Simulation summary

| crystal | space group | system | method | remark | mean electron mass [electron masses] |
|---|---|---|---|---|---|
| Cd₆S₃Se₂Te | Cm | - | GGA-PBE | - | 0.08 |
| Ga₂SSe | P3m1 | under biaxial strain of -4.5% in the (0001) plane | r2SCAN+rVV10 | - | 0.46 |
| HfLaNO₂ | Pmma | lattice fixed to that of LaTiNO₂ | r²SCAN | - | 0.51 |
| Cl₁₆Ga₄Hg₁₁P₄ | C2/m | [001] axis strained by +2%, remaining dimensions unchanged | LDA | - | 0.39 |
| In3Cl2I | P-6m2 | - | GGA-PBE | - | 0.21 |
| Br₄KSc | Cmmm | shear strain of +1.5% between the [001] and [100] directions | LDA | doubtful | 1.42 |
| Cl₆Na₂Sn | Fm3̄m | - | GGA-PBEsol | - | 0.41 |
| HfS₃Sr | P3m1 | - | r²SCAN | - | 0.86 |
| CaFe₂O₆Zr | R3 | - | GGA-PBE | doubtful | 3.94 |
| ScBiAl2O6 | R3 | +1.6% uniaxial strain along [0001] | mBJ | - | 0.80 |
| Ca₂F₆Sr | P3̄m1 | - | revPBE+D3(BJ) | - | 0.54 |
| LaYO3 | P3m1 | +1.5% uniaxial strain along [0001], other dimensions held | GGA-PBEsol | - | 0.98 |
| InN₅Sc₄ | R3̄m | - | GGA-PBEsol | - | 0.36 |
| O₄SiSn | P2 | - | r²SCAN | - | 0.49 |
| Ga2TeSe | P-6m2 | -0.8% uniaxial strain along [11-20] | PBE+D3(BJ) | doubtful: the gap is so narrow that the bands may be inverted | 0.07 |
| MoSe₄W | - | nanosheet, uniaxial strain ε_xx = +1.5%, x ∥ shortest lattice vector | GLLB-SC | - | 0.42 |
| Cl₃Cs₂I₃Zr | R3m | - | GGA-PBE | doubtful | 1.62 |
| Al₃CrO₆ | R3 | - | SCAN | doubtful: the k-points may have missed a band edge, or a crossing of bands | 2.89 |
| MnO₂ | P4₂nm | - | r²SCAN | - | 1.29 |
| O₉Pb₃Ti₂Zr | Pm | - | r²SCAN | doubtful | 1.13 |
| NaPSeTe | R3m | - | WC | - | 0.13 |
| ZrCoP | F-43m | - | LDA | doubtful | 2.52 |
| Cd₃Mg₂O₅ | Imm2 | lattice fixed to that of Mg₂Zn₃O₅ | GGA-PBEsol | - | 0.19 |
| O₇ScSi₂Y | C2 | - | r²SCAN | - | 1.92 |